DFT-PBEsol predicts that AlGaIn2S6 in R3, no. 146 (R3 atomic arrangement with 62% mixed pairs) has an energy relative to the R3 order with 25% unlike pairs of 15.79 meV/atom.